DFT results

formula, symmetry, system, method, remark, total spin magnetic moment of the cell [μB], largest atomic spin magnetic moment [μB]
CdBr₂, -, "Tl_{Cd} in a sheet, substitution level 1/12", LDA, "doubtful: the moment doesn't fit the electron count, so bands are partly filled on this k-mesh", 0.891, 0.232
Mg₃Cd₂HgTe₆, "P3m1, No. 156", "Li_{Hg}, substitution level 1/4", PBEsol, doubtful, 0.488, 0.059